DFT results

* CaCO3·6H2O (C2/c): r2SCAN+rVV10 number of electrons in occupied 1s states per H atom 0.4, VBM-referenced center of mass of the occupied H 1s partial DOS -6.87 eV, number of electrons in occupied 2p states per C atom 1.4, VBM-referenced center of mass of the occupied C 2p partial DOS -5.38 eV, number of electrons in occupied 2p states per O atom 5.0, VBM-referenced center of mass of the occupied O 2p partial DOS -3.36 eV
* PdCu5Si2 (Immm): r²SCAN interband imaginary permittivity ε″ at 3 eV 14, interband imaginary permittivity ε″ at 5 eV 7.6
* OsAsSe (P21/c): r²SCAN number of electrons in occupied 4p states per Se atom 4.1, VBM-referenced center of mass of the occupied Se 4p partial DOS -4.62 eV
* Ba2AmB6O12 (R-3): HSE theoretical VBM–CBM gap 1.39 eV
* AgIn2SbTe2 (I-4m2): r2SCAN+rVV10 shear elastic modulus 15.8 GPa, modulus of elasticity 42.5 GPa, Poisson ratio 0.34, ρ_calc 5.83 g/cm³, hydrostatic bulk modulus 44.8 GPa, elastic anisotropy (universal index) 0.74
* Sr2GaTiO6 (Fm-3m): r²SCAN interband imaginary permittivity ε″ at 3 eV 0.07, interband imaginary permittivity ε″ at 5 eV 3.0
* LaPdZn2Si (Imm2): r²SCAN V/N 18.8 Å3/atom
* CsLi(NH2)2 (P6222): r²SCAN modulus of the lithium nuclear quadrupole coupling e²Qq/h 0.147 MHz, highest-frequency Li NQR line 0.078 MHz, nitrogen electric field gradient (V_zz) -7.83 ×10²¹ V/m², N quadrupolar asymmetry parameter η_Q 0.74, modulus of the nitrogen nuclear quadrupole coupling e²Qq/h 3.87 MHz, highest-frequency N NQR line 3.62 MHz
* Cs2BaI2Cl2 (I4/mmm): r2SCAN+rVV10 V/N 47.9 Å3/atom
* Cr3Mn2Ga2 (R-3m): r²SCAN bulk modulus B_0 92 GPa
* Rb2NiCrSe4 (Fddd): r2SCAN+rVV10 V/N 28.5 Å3/atom
* BiAlO3 (I4/mcm): r2SCAN + spin-orbit coupling r2SCAN band gap with spin-orbit coupling 1.61 eV
* C20H24N2O10 (P-1): r2SCAN+rVV10 electron effective mass along a direction 20° from [110] 1.1 m₀, electron effective mass along a direction 2° from [1−10] 2.7 m₀
* In2ZrSe3 (P21/m): r2SCAN+rVV10 effective mass of holes in the c direction 0.18 m₀, hole effective mass along the b axis 0.84 m₀, hole effective mass along a* 0.89 m₀
* Ca2LaSbO6 (Pc): r2SCAN + spin-orbit coupling r2SCAN band gap with spin-orbit coupling 4.68 eV
* CsBiZn2Cl8 (R-3): r2SCAN+rVV10 cesium electric field gradient (V_zz) 3.68 ×10²¹ V/m², Cs quadrupolar asymmetry parameter η_Q 0.00, modulus of the cesium nuclear quadrupole coupling e²Qq/h 0.305 MHz, highest-frequency Cs NQR line 0.065 MHz, bismuth electric field gradient (V_zz) -0.46 ×10²¹ V/m², Bi quadrupolar asymmetry parameter η_Q 0.00